Relaxed structures from a DFT study of Ta on Al's site in GaAl3P4 (P-43m)

They can include metastable forms and reference structures, such as a clean host or a free molecule. Learned potentials proposed many of the starting structures, and made any amorphous part.

A periodic cell (Al17Ga6P24Ta, charge -1, net moment 1 μB), relaxed in DD-RSH-CAM:
48
Lattice="-5.4726 -5.4726 5.4726 -5.4726 5.4726 5.4726 -5.4726 0 -10.9453" pbc="T T T"
P -6.888 1.317 -6.825
Al -8.202 -2.751 -5.476
Ga -5.482 -0.03 -5.462
Al -8.215 2.722 -5.479
P -9.532 -4.152 -4.127
P -6.851 -1.398 -4.081
P -9.568 1.376 -4.099
P -4.096 1.359 -4.101
Ta -10.943 -2.728 -2.736
Al -5.475 -2.74 -2.721
Al -8.188 0.02 -2.742
Al -2.735 -0.009 -2.739
Al -10.945 2.724 -2.741
P -4.099 -1.373 -1.366
P -12.317 1.376 -1.379
P -6.833 1.386 -1.371
P -9.572 4.088 -1.378
P -9.507 -1.337 -1.338
Al -8.194 -2.747 0.017
Ga -10.944 0.005 0.001
Ga -5.474 -0.005 -0.001
Al -8.214 2.737 -0.004
P -12.311 -1.394 1.36
P -6.841 -1.368 1.386
P -9.58 1.38 1.378
P -4.096 1.365 1.36
P -6.846 4.097 1.365
Al -10.939 -2.739 2.724
Al -5.479 -2.743 2.739
Al -13.66 -0.028 2.737
Al -8.209 0.008 2.731
Al -2.757 -0.027 2.728
Al -5.468 2.729 2.716
P -6.849 -4.113 4.096
P -9.578 -1.367 4.081
P -4.106 -1.397 4.103
P -12.317 1.363 4.103
P -6.839 1.378 4.087
P -4.087 4.077 4.067
Al -8.219 -2.744 5.449
Ga -10.946 -0.007 5.468
Ga -5.466 0.01 5.46
Al -8.199 2.737 5.471
Ga -5.458 5.444 5.45
P -6.901 -1.334 6.799
P -9.583 1.386 6.832
P -6.842 4.092 6.843
Al -8.223 0.026 8.201
